Calculated properties

r2SCAN on HSE06 geometries gives Sc on Mg's site next to Ti on Mg's site in MgO [Fm-3m] (charge +1, spin 1, about C2v symmetry, nucleus: O with 5 Mg at 2.08 to 2.12 Å and 1 Ti at 2.16 Å, 2.16 Å from the atom with the most spin, mean of 2 alike) (remark: in a test radical the isotropic part was over 25% off the all-electron value) an a$_{iso}$(¹⁷O) of -1.38 MHz and a ¹⁷O anisotropic HFCC A$_{aniso}$ (A∥ = A$_{iso}$ + 2A_aniso) of -1.09 MHz.
ωB97M(2) with measured sublimation enthalpies gives the reaction Cu(acac)2(g) + Si2H6(g) → Cu(s) + 2 SiH3OC(CH3)(CHC(CH3)(O))(g) (acac: acetylacetonate) (remark: the same calculation in ωB97M-V missed its lab check) a ΔH$_{rxn}$(298 K) of -1.67 eV.
rev-vdW-DF2 predicts that Mn5 cluster adsorbed on clean GaAs(110) (lowest form found, unreacted with the surface) (remark: the same calculation in r2SCAN+rVV10 missed its lab check; a larger cell may hold a lower, longer shape; the flat form isn't level) has an average adatom–adatom binding energy per atom of the cluster, isolated-adatom reference (positive = attractive) of 0.29 eV and a cluster binding energy per atom with respect to atoms in vacuum (> 0 if bound) of 2.44 eV.
LAK on r2SCAN geometries predicts that an O atom (bonded to 2 Ga; 3.98 Å from the defect) at an O vacancy with one H 3.0 Å away (charge -1; as H on metal; the missing O was bonded to 3 Ga; the metals nearest to the vacant site are Ga at 1.5 Å, Ga at 1.8 Å, Ga at 2.3 Å, Ga at 3.2 Å and Ga at 3.5 Å) in amorphous Ga$_2$O$_3$ (a-Ga$_2$O$_3$) (remark: such values missed their lab check; a learned potential made the glass; metals trap two of the electrons) has a C_Q (e²qQ/h) of ¹⁷O of -6.24 MHz.
RPBE//rev-vdW-DF2 predicts that H$_2$(ads) on (Co,Si)-terminated CoSi(100) (Si precoverage = 13.7 atoms/nm²) (1.17 nm² cell) (remark: the same calculation in rev-vdW-DF2 missed its lab check on clean surfaces) has an adsorption energy ΔE$_{ads}$ (exothermic negative) of 0.02 eV.
r2SCAN predicts that an In atom (bonded to 5 O; 2.82 Å from the defect) at interstitial H (charge -1; as a hydroxyl; nearest metals Zn at 2.4 Å, In at 2.5 Å, In at 2.5 Å, Ga at 2.7 Å and Ga at 2.7 Å) in amorphous In-Ga-Zn-O (In:Ga:Zn = 2:3:1) (remark: such values missed their lab check, which had only other elements; a learned potential made the glass; metals trap two of the electrons, and in HSE06 such forms are almost never as stable as charge +1) has a ¹¹⁵In NMR quadrupolar coupling parameter C_Q of 167 MHz and a quadrupolar asymmetry of 0.50.
optB88-vdW//rev-vdW-DF2 gives the reaction Rh(acac)(cod)* → Rh(acac)* + cod* on Rh(211) precovered with 7.9 NH per nm² (1.78 nm² cell, acac: acetylacetonate, cod: 1,5-cyclooctadiene) (remark: the same calculation in rev-vdW-DF2 missed its lab check on clean surfaces' barriers; the surface itself rearranges; the path may rise further; only an estimate, as no saddle converged) a reaction barrier measured from the adsorbed reactant of 1.61 eV and an energy of the activated complex relative to the reactant in the gas phase of -0.03 eV.
DD-PBE0 on HSE06 geometries gives a complex of yttrium incorporated on the aluminum sublattice and an aluminum vacancy defect in α-alumina (charge 0, spin 1/2, about C1 symmetry, nucleus: Al with 6 O at 1.86 to 1.97 Å, part of the defect, 3.64 Å from the atom with the most spin) (remark: a lower, rearranged state exists; the isotropic part lacks core polarization) an isotropic ²⁷Al HFCC of -0.40 MHz and a ²⁷Al anisotropic hyperfine constant b (A∥ = a + 2b) of 0.40 MHz.
PBEsol ΔSCF on r2SCAN+rVV10 geometries predicts that a surface In atom (bonded to 5 O, and to O of the adsorbate; 1.4 Å below the adsorbate-free surface's top heavy atom; one of 2 alike) beside the adsorbed product of the step OH* + CF3COOH → O2CCF3* + H2O on hydroxylated bixbyite In2O3(111), with 3.4 bridging OH per nm² (coverage 0.56 per nm²) (remark: its lab check passed, but had no case like this; its calibration, in a metal, may not carry over; the product may have lower forms) has an In 3d5/2 BE (vs. E$_{vac}$ of the adsorbate-free surface, one-point calibration to experiment) of 448.39 eV.
r2SCAN on HSE06 geometries gives a complex of niobium incorporated on the hafnium sublattice and an oxygen vacancy defect in monoclinic hafnium oxide [P2$_1$/c] (charge -1, spin 1, on the O site with 4 Hf at a mean 2.20 Å, about C1 symmetry, nucleus: Hf with 7 O at 2.04 to 2.28 Å, 3.32 Å from the atom with the most spin) a spin-up minus spin-down electron count in the atom's Voronoi cell of 0.007 electrons.
HSE06 gives yttrium incorporated on the silicon sublattice in 4H-silicon carbide [P6$_3$mc] (on the quasi-cubic site of Si, net spin 0 μB at charge +1 and 1 μB at charge 0) (remark: the spin is unsure; may be a broken-symmetry spin state; such values missed their lab check) an emission bandwidth at 0 K for electron capture by a center of charge +1 of 0.28 eV.
transition-state theory on ωB97M-V//r2SCAN+rVV10 predicts that the reaction O-H* + O-GeI3* → (O)2GeI2* + HI (later ligand exchange; following O-H* + GeI4 → O-GeI3* + HI; the grafted Ge is bonded to one O of the surface) on amorphous SiO2 with 4.1 OH per nm² (1.45 nm² cell) (remark: r2SCAN+rVV10 missed its lab check on barriers; one patch of a glass that a learned potential made) has a log10[k(100 °C)/s⁻¹] of -7.8, a log10[k(200 °C)/s⁻¹] of -3.7, a log10[k(300 °C)/s⁻¹] of -1.0 and a log10[k(400 °C)/s⁻¹] of 0.9.